Simulation summary

1. amorphous In-Ga-Zn oxide (In:Ga:Zn = 2:2:1), Ga atom (bonded to 4 O at 1.80 to 1.86 Å), defect-free, quenched sample 6: HSE06 on r2SCAN geometries (remark: such values missed their lab check; a learned potential made the glass) ⁷¹Ga quadrupolar coupling constant C_Q -17.1 MHz
2. non-crystalline Ga₂O₃, Ga atom (bonded to 5 O at 1.89 to 2.11 Å), no defects, quench #3: HSE06 on r2SCAN geometries (remark: such values missed their lab check; a learned potential made the glass) ⁷¹Ga quadrupolar coupling constant C_Q 18.7 MHz
3. InGaZnO₄ in a low-density amorphous state at 5.24 g/cm³, Ga atom (bonded to 4 O; 3.48 Å from the defect) at interstitial H (charge +1; as a hydroxyl; nearest metals Ga at 2.4 Å, Ga at 2.5 Å, Ga at 2.5 Å, Ga at 2.6 Å and Zn at 2.8 Å): HSE06 on r2SCAN geometries (remark: such values missed their lab check; a learned potential made the glass; the sign means little, as η is near 1) ⁷¹Ga quadrupolar coupling constant C_Q -20.3 MHz
4. amorphous In-Ga oxide (In:Ga = 1:2), Ga atom (bonded to 4 O at 1.84 to 1.87 Å), defect-free, quenched sample 1: r2SCAN with semicore states (remark: such values missed their lab check; a learned potential made the glass) ⁷¹Ga quadrupolar coupling constant C_Q -20.8 MHz
5. amorphous mixed oxide of indium, gallium and zinc in the atomic proportions 1:3:2, Ga atom (bonded to 3 O and 1 H; to 4 O without the defect; 1.72 Å from the defect) at an O vacancy holding one H (charge +1; as H on metal; the missing O was bonded to 2 Ga and 1 Zn; nearest metals Ga at 2.0 Å, Ga at 2.0 Å, Zn at 2.9 Å, Ga at 3.2 Å and Ga at 3.3 Å): HSE06 on r2SCAN geometries (remark: such values missed their lab check; a learned potential made the glass) ⁷¹Ga quadrupolar coupling constant C_Q 25.0 MHz
6. amorphous mixed oxide of indium, gallium and zinc in the atomic proportions 1:2:1, Ga atom (bonded to 4 O at 1.79 to 1.90 Å) (the lower in coupling of 2 such), no defects, quench #1: r2SCAN (remark: such values missed their lab check; a learned potential made the glass; the sign means little, as η is near 1) ⁷¹Ga quadrupolar coupling constant C_Q 17.8 MHz, EFG asymmetry parameter η 0.94
7. amorphous mixed oxide of indium, gallium and zinc in the atomic proportions 3:1:2, Ga atom (bonded to 4 O at 1.82 to 1.94 Å), no defects, quench #4: r2SCAN (remark: such values missed their lab check; a learned potential made the glass) ⁷¹Ga quadrupolar coupling constant C_Q 20.2 MHz, EFG asymmetry parameter η 0.65
8. amorphous mixed oxide of indium, gallium and zinc in the atomic proportions 3:1:1, Ga atom (bonded to 4 O; 3.34 Å from the defect) at an O vacancy (charge 0; the missing O was bonded to 2 In and 2 Zn; nearest metals In at 1.7 Å, Zn at 2.1 Å, In at 2.2 Å, Zn at 2.6 Å and Ga at 3.2 Å): LAK on r2SCAN geometries (remark: such values missed their lab check; a learned potential made the glass; the sign means little, as η is near 1) ⁷¹Ga quadrupolar coupling constant C_Q -15.7 MHz
9. amorphous Ga-Zn-O with Ga:Zn = 1:1, Ga atom (bonded to 4 O; to 5 O without the defect; 2.45 Å from the defect) at an O vacancy holding one H (charge +1; as H on metal; the missing O was bonded to 2 Ga and 2 Zn; nearest metals Zn at 1.8 Å, Zn at 2.0 Å, Ga at 2.5 Å, Zn at 3.0 Å and Ga at 3.0 Å): HSE06 on r2SCAN geometries (remark: such values missed their lab check; a learned potential made the glass) ⁷¹Ga quadrupolar coupling constant C_Q -17.6 MHz
10. amorphous In-Ga-Zn oxide (In:Ga:Zn = 2:1:1), Ga atom (bonded to 4 O; 2.74 Å from the defect) at an O vacancy holding one H (charge +1; as H on metal; the missing O was bonded to 1 In and 2 Ga; nearest metals In at 1.9 Å, Ga at 2.4 Å, Ga at 2.7 Å, Zn at 3.2 Å and Zn at 3.3 Å): HSE06 on r2SCAN geometries (remark: such values missed their lab check; a learned potential made the glass; the sign means little, as η is near 1) ⁷¹Ga quadrupolar coupling constant C_Q 19.5 MHz
11. amorphous mixed oxide of indium, gallium and zinc in the atomic proportions 4:2:3, Ga atom (bonded to 4 O at 1.81 to 1.87 Å) (the lower in coupling of 2 such), no defects, quench #1: r2SCAN with semicore states (remark: such values missed their lab check; a learned potential made the glass; the sign means little, as η is near 1) ⁷¹Ga quadrupolar coupling constant C_Q 13.9 MHz
12. amorphous Ga-Zn-O with Ga:Zn = 5:1, Ga atom (bonded to 4 O; 3.63 Å from the defect) at an O vacancy holding two H (charge 0; as two H on metals; the missing O was bonded to 2 Ga and 2 Zn; nearest metals Zn at 1.8 Å, Ga at 2.0 Å, Ga at 2.1 Å, Zn at 2.3 Å and Ga at 3.3 Å): r2SCAN (remark: such values missed their lab check; a learned potential made the glass; the sign means little, as η is near 1) ⁷¹Ga quadrupolar coupling constant C_Q -11.9 MHz, EFG asymmetry parameter η 0.93